[r²SCAN] Ga₆Zr₁₀C [P3̄1m]: elastic shear modulus = 68.1 GPa, modulus of elasticity in tension = 171 GPa, Poisson's ratio σ = 0.26, ρ = 6.82 g/cm^3, bulk modulus (K) = 115 GPa, universal anisotropy = 0.28
[r²SCAN] GaIn₂Mg₉ [P4/mmm]: elastic shear modulus = 23.7 GPa, modulus of elasticity in tension = 60.5 GPa, Poisson's ratio σ = 0.28, ρ = 3.34 g/cm^3, bulk modulus (K) = 45.6 GPa, universal anisotropy = 0.12